DFT results

[r²SCAN] Zr3FeAl3Ge2 (space group P-62m, hexagonal): electric field gradient Vzz at Zr = -2.73 ×10²¹ V/m², quadrupole asymmetry parameter for zirconium = 0.08, magnitude of the Zr quadrupole coupling constant = 11.6 MHz, highest ν_NQR(Zr) = 3.48 MHz, electric field gradient Vzz at Fe = -1.61 ×10²¹ V/m², quadrupole asymmetry parameter for iron = 0.39
[r²SCAN] Li2CuSn2 (space group I41/amd, tetragonal): electric field gradient Vzz at Li = 0.05 ×10²¹ V/m², quadrupole asymmetry parameter for lithium = 0.68, magnitude of the Li quadrupole coupling constant = 0.046 MHz, highest ν_NQR(Li) = 0.025 MHz, electric field gradient Vzz at Cu = -0.33 ×10²¹ V/m², quadrupole asymmetry parameter for copper = 0.00
[r²SCAN] IrAsS (space group Pmn21, orthorhombic): electric field gradient Vzz at As = 26.8 ×10²¹ V/m², quadrupole asymmetry parameter for arsenic = 0.05, magnitude of the As quadrupole coupling constant = 201 MHz, highest ν_NQR(As) = 101 MHz, electric field gradient Vzz at S = 6.27 ×10²¹ V/m², quadrupole asymmetry parameter for sulfur = 0.76
[r²SCAN] V2FePt2 (space group C2/m): electric field gradient Vzz at V = 0.74 ×10²¹ V/m², quadrupole asymmetry parameter for vanadium = 0.61, magnitude of the V quadrupole coupling constant = 0.934 MHz, highest ν_NQR(V) = 0.192 MHz, electric field gradient Vzz at Fe = 2.22 ×10²¹ V/m², quadrupole asymmetry parameter for iron = 0.57
[r²SCAN] Cu2Cd Laves phase (space group P63/mmc): electric field gradient Vzz at Cd = -3.77 ×10²¹ V/m², quadrupole asymmetry parameter for cadmium = 0.00
[r2SCAN+rVV10] C8H14F3PS (space group P-1, triclinic): electric field gradient Vzz at P = 4.78 ×10²¹ V/m², quadrupole asymmetry parameter for phosphorus = 0.26, electric field gradient Vzz at S = 19.7 ×10²¹ V/m², quadrupole asymmetry parameter for sulfur = 0.07, magnitude of the S quadrupole coupling constant = 33.1 MHz, highest ν_NQR(S) = 16.5 MHz
[r²SCAN] RaCo2N2 (space group I4/mcm, tetragonal): electric field gradient Vzz at Ra = -19.7 ×10²¹ V/m², quadrupole asymmetry parameter for radium = 0.05, electric field gradient Vzz at Co = -3.42 ×10²¹ V/m², quadrupole asymmetry parameter for cobalt = 0.28, magnitude of the Co quadrupole coupling constant = 34.8 MHz, highest ν_NQR(Co) = 7.39 MHz
[r²SCAN] Sr2ScO4 (space group I4/mmm, tetragonal): electric field gradient Vzz at Sr = -6.33 ×10²¹ V/m², quadrupole asymmetry parameter for strontium = 0.00, magnitude of the Sr quadrupole coupling constant = 46.7 MHz, highest ν_NQR(Sr) = 7.78 MHz, electric field gradient Vzz at Sc = 2.12 ×10²¹ V/m², quadrupole asymmetry parameter for scandium = 0.00